Simulation summary

RuIr2Co (I-4m2, #119), Ag incorporated on the Ir sublattice (site 1 of 2), 1 out of 16; BLYP (remark: doubtful: it includes the strain energy of another functional's geometry); substitution energy E_sub: 1.71 eV
Ca2Zn4Ga3Si (P-4m2, #115), Al incorporated on the Zn sublattice (site 3 of 3), 1 out of 12; r2SCAN+SOC (remark: doubtful: it includes the strain energy of another functional's geometry); substitution energy E_sub: 0.11 eV
NiAs-type AlP (P6_3/mmc, #194), As incorporated on the Al sublattice, 1 out of 18; DFT-PBEsol; substitution energy E_sub: 1.47 eV
Ruddlesden–Popper Ca3Mn2O7 (Cmc2_1, #36), Re incorporated on the Mn sublattice, 1 out of 8; r2SCAN+rVV10 (remark: not the ground state; doubtful); substitution energy E_sub: 1.22 eV
Zr2AuB2 (Cmmm, #65), Hf incorporated on the Zr sublattice, 1 out of 12; DFT-PBEsol; substitution energy E_sub: 0.06 eV
AlB2-type YSi2, Al incorporated on the Si sublattice, 1 out of 24; DFT-HSE06 (remark: doubtful: it includes the strain energy of another functional's geometry); substitution energy E_sub: -0.29 eV
BaPdAg (P-6m2), Cd substituting for Ag, 1 in 12; BEEF-vdW (remark: doubtful: it includes the strain energy of another functional's geometry); substitution energy E_sub: -0.26 eV
AgGeTaO5 (C2/c, #15), Pt incorporated on the Ag sublattice, 1 out of 4; SevenNet-0 (machine-learned potential); substitution energy E_sub: 2.48 eV